TlLiZn3O4 (space group Cm) / DFT-r2SCAN / ⟨ε∞⟩ 5.130 / isotropically averaged refractive index n(λ → ∞) 2.265
TiHfN2O (space group I4mm, no. 107), (110)-plane biaxial strain: +0.8% / DFT-PBEsol (remark: doubtful) / ⟨ε∞⟩ 7.388 / isotropically averaged refractive index n(λ → ∞) 2.718
SnCaK4Se2Te2 (space group Pm, no. 6), lattice parameters set to K4SnPbSe2Te2 values / DFT-PBEsol (remark: doubtful) / ⟨ε∞⟩ 4.636 / isotropically averaged refractive index n(λ → ∞) 2.153
RhKSe2 (space group R3m, no. 160) / DFT-PBEsol (remark: doubtful) / ⟨ε∞⟩ 12.32 / isotropically averaged refractive index n(λ → ∞) 3.511
LiCa2NSe (space group P4/mmm) / DFT-PBEsol (remark: doubtful) / ⟨ε∞⟩ 6.815 / isotropically averaged refractive index n(λ → ∞) 2.611
Y2S3 (space group C2/m, no. 12) / r2SCAN+D3(BJ) / ⟨ε∞⟩ 5.415 / isotropically averaged refractive index n(λ → ∞) 2.327; vs experiment: Y2S3 (P21/m): refractive index 2.61 (at 589 nm, only one index listed)
Al3BP3As (space group Pmm2), -0.75% biaxial strain in the (001) plane / DFT-r2SCAN (remark: doubtful) / ⟨ε∞⟩ 8.535 / isotropically averaged refractive index n(λ → ∞) 2.921
CdAgKSeS (space group P-1, no. 2) / DFT-PBEsol / ⟨ε∞⟩ 5.349 / isotropically averaged refractive index n(λ → ∞) 2.313
Ac2NTeI (space group C2/m) / DFT-PBEsol (remark: doubtful) / ⟨ε∞⟩ 6.969 / isotropically averaged refractive index n(λ → ∞) 2.640
Y2TeSeF2 (space group C2/m, no. 12) / EV93 (remark: doubtful) / ⟨ε∞⟩ 6.214 / isotropically averaged refractive index n(λ → ∞) 2.493
AlHgSBr (space group P3m1, no. 156) / DFT (LDA) / ⟨ε∞⟩ 5.729 / isotropically averaged refractive index n(λ → ∞) 2.393
TlPS2Se2 (space group P1, no. 1) / N12 (remark: doubtful) / ⟨ε∞⟩ 7.844 / isotropically averaged refractive index n(λ → ∞) 2.801
NbAlPb2O6 (space group Fm-3m, no. 225) / GAM / ⟨ε∞⟩ 6.451 / isotropically averaged refractive index n(λ → ∞) 2.540 / Δn (ne − no) 0.000
Sn2Be2P3As (space group C2, no. 5), (001)-plane biaxial strain: -1.2% / DFT-PBEsol (remark: doubtful) / ⟨ε∞⟩ 11.82 / isotropically averaged refractive index n(λ → ∞) 3.438
BaC2N2S2 (space group C2/c) / DFT-r2SCAN / ⟨ε∞⟩ 3.139 / isotropically averaged refractive index n(λ → ∞) 1.772
Pb2Rb2STe2 (space group C2/m, no. 12) / DFT-r2SCAN / ⟨ε∞⟩ 6.191 / isotropically averaged refractive index n(λ → ∞) 2.488
Ge (space group P43212), -1.5% biaxial strain in the (001) plane / DFT-PBEsol (remark: doubtful) / ⟨ε∞⟩ 35.83 / isotropically averaged refractive index n(λ → ∞) 5.986; vs experiment: unstrained Ge (Fd-3m): electronic permittivity 16 (square of refractive index); unstrained Ge (diamond, Fd-3m): refractive index 4 (300 K)
NiAs-type MgSe / DFT (LDA) / ⟨ε∞⟩ 6.772 / isotropically averaged refractive index n(λ → ∞) 2.602 / Δn (ne − no) 0.002; vs experiment: MgSe (rock salt, Fm-3m): electronic permittivity 5.9, refractive index 2.44 (at 589 nm)
SnKS3 (space group P-1, no. 2) / DFT-r2SCAN / ⟨ε∞⟩ 4.737 / isotropically averaged refractive index n(λ → ∞) 2.176
TiGeO4 (space group I4_1/a, no. 88) / r2SCAN+D3(BJ)-ATM / ⟨ε∞⟩ 5.917 / isotropically averaged refractive index n(λ → ∞) 2.433 / Δn (ne − no) -0.115
Ca5SrSe6 (space group C2/m, no. 12) / DFT-r2SCAN / ⟨ε∞⟩ 5.016 / isotropically averaged refractive index n(λ → ∞) 2.240
CdZn3Mg2O6 (space group P1, no. 1) / DFT-r2SCAN / ⟨ε∞⟩ 3.906 / isotropically averaged refractive index n(λ → ∞) 1.976
SnGeSi4 (space group I-4m2, no. 119) / HLE16 (remark: doubtful) / ⟨ε∞⟩ 12.37 / isotropically averaged refractive index n(λ → ∞) 3.517
Zn3MgS3Se (space group Amm2, no. 38) / AK13 / ⟨ε∞⟩ 4.547 / isotropically averaged refractive index n(λ → ∞) 2.132